Calculated properties

[optB88-vdW] BaTa2Se6 in C2/m: hole conductivity effective mass (directional harmonic mean) = 0.389 m_0
[OFR2] TaFePt2 in I4/mmm, neutral Pt-on-Fe antisite, 36-atom cell, from the pure elements (remark: doubtful: it includes the strain energy of another functional's geometry): E_form = -0.5 eV
[DFT-HSE06] Mn2Zn5, (001)-oriented slab, ~10 Å thick ({11-23} of the parent hexagonal lattice) (remark: not the ground state; doubtful): E_vac − EF = 3.8 eV
[r2SCAN+rVV10] Ti4CoCu3 in I4mm, tetragonal, (100)-oriented surface, d_slab = 10.7 Å: specific surface energy = 2.1 J/m²
[DFT-r2SCAN] Cs3F2Cl in P-3m1, trigonal (remark: doubtful): hole conductivity effective mass (directional harmonic mean) = 4.280 m_0
[DFT-PBEsol] SrInClBr2 in P21/m, (010) surface, 14.1 Å film: electron affinity (EA) = 2.5 eV
[PET-OMat-S (machine-learned potential)] AgCuNiSn in R-3m, rhombohedral: lowest zone-center optical phonon frequency (negative if imaginary) = 53.53 1/cm
[PET-OMat-S (machine-learned potential)] CdSn5Se6 in C2/m, monoclinic: lowest zone-center optical phonon frequency (negative if imaginary) = -29.63 1/cm
[DFT-r2SCAN] In2Ga4Te5Se, neutral missing Te atom (site 5 of 5) in a sheet, 36 atoms per supercell (remark: doubtful): electron affinity (EA) = 3.8 eV
[DFT-PBEsol] Hf8C3N3S2 in P-3m1, trigonal, neutral missing Hf atom (next to 6 N), 48 atoms per supercell: density of states within about 0.4 eV of the Fermi energy = 0.249 states/eV per atom
[HSE12s] Y2Sb, (001)-oriented slab, thickness t ≈ 8 Å: E_vac − EF = 2.4 eV
[TM] Mn2CoAl in F-43m, cubic (remark: doubtful: the moment doesn't fit the electron count, so bands are partly filled on this k-mesh): highest spin moment of any atom = 3.450 μ_B